Computed values

Within r²SCAN+D3(BJ), ZrNbS3Te (Cm, No. 8) is found to have a density of states N(E) averaged over approximately EF ± 0.4 eV of 0.503 states/eV per atom.
Within r²SCAN+SOC, Be substituting for Sn (Be_Sn) in IrSn2 (Fm-3m, No. 225) (dopant: Be, 3.12%) is found to have a density of states N(E) averaged over approximately EF ± 0.4 eV of 0.440 states/eV per atom.